First-principles data

[r2SCAN] α-Al2O3 (R-3c), Co on Al's site, charge 0 (remark: such values missed their lab check): oxygen 1s initial-state chemical shift in binding energy, referenced to the perfect lattice and averaged over the 3 atoms in the lower-valued of 2 distinct sets lying 1.9 Å from the centre of the defect = 0.15 eV, initial-state ΔEB(O 1s) w.r.t. perfect crystal (avg. of 3 atoms at r = 1.9 Å from defect center, higher-valued of 2 site types at this r) = 0.46 eV, O 1s core-electron binding energy shift ΔCEBE referenced to defect-free bulk (initial-state model, mean of 3 atoms at a distance of 3.2 Å from the defect centre) = -0.03 eV
[r2SCAN] bixbyite In2O3 (Ia-3), Li on In's site, charge -2, on the In site with 6 O at 2.13 to 2.23 Å (remark: such values missed their lab check): O 1s core-electron binding energy shift ΔCEBE referenced to defect-free bulk (initial-state model, mean of 2 atoms at a distance of 2.1 Å from the defect centre) = -1.33 eV, O 1s initial-state CLS (binding-energy scale, perfect-crystal reference) of one atom at a distance of 2.3 Å from the defect centre = -1.33 eV, oxygen 1s initial-state chemical shift in binding energy, referenced to the perfect lattice and averaged over the 2 atoms in the lower-valued of 2 distinct sets lying 2.4 Å from the centre of the defect = -1.40 eV, O 1s BE shift vs. defect-free bulk in the initial-state approximation (single atom 2.4 Å from the defect centre, higher-valued of 2 environments at this distance) = -1.34 eV
[r2SCAN] HZO (Pc, No. 7), pair made of W on the Hf site and interstitial O, polar o-phase, (001) planes stacked Hf/Zr/Hf/Zr, q = 0, O site with 2 × d(Hf–O) of 2.04–2.13 Å and 1 × d(Zr–O) of 2.17 Å (remark: such values missed their lab check): oxygen 1s initial-state core-level shift (CLS) in binding energy with respect to the pristine crystal, for the one atom with the lower value among 2 inequivalent types 1.2 Å from the center of the defect = 0.25 eV, O 1s BE shift vs. defect-free bulk in the initial-state approximation (single atom 1.2 Å from the defect centre, higher-valued of 2 environments at this distance) = 0.35 eV, O 1s initial-state CLS (binding-energy scale, perfect-crystal reference) of one atom at a distance of 2.3 Å from the defect centre = 0.95 eV, O 1s initial-state CLS (binding-energy scale, perfect-crystal reference) of one atom at a distance of 2.6 Å from the defect centre = 0.78 eV, O 1s initial-state CLS (binding-energy scale, perfect-crystal reference) of one atom at a distance of 2.7 Å from the defect centre = 0.48 eV, oxygen 1s initial-state core-level shift (CLS) in binding energy with respect to the pristine crystal, for the one atom with the lower value among 2 inequivalent types 3.0 Å from the center of the defect = 0.10 eV
[r2SCAN] InGaZnO4 (P2/m), P on O's site, Ga and Zn ordered in rows, charge -1, on the O site with 1 Zn at 1.98 Å and 3 In at 2.15 to 2.17 Å (remark: such values missed their lab check): O 1s initial-state CLS (binding-energy scale, perfect-crystal reference) of one atom at a distance of 3.0 Å from the defect centre = -0.45 eV, oxygen 1s initial-state core-level shift (CLS) in binding energy with respect to the pristine crystal, for the one atom with the lower value among 2 inequivalent types 3.1 Å from the center of the defect = -0.61 eV, initial-state ΔEB(O 1s) w.r.t. perfect crystal (avg. of 2 atoms at r = 3.1 Å from defect center, higher-valued of 2 site types at this r) = -0.34 eV, O 1s core-electron binding energy shift ΔCEBE referenced to defect-free bulk (initial-state model, mean of 2 atoms at a distance of 3.2 Å from the defect centre) = -0.53 eV, O 1s core-electron binding energy shift ΔCEBE referenced to defect-free bulk (initial-state model, mean of 5 atoms at a distance of 3.4 Å from the defect centre) = -0.44 eV, O 1s initial-state CLS (binding-energy scale, perfect-crystal reference) of one atom at a distance of 4.2 Å from the defect centre = 0.00 eV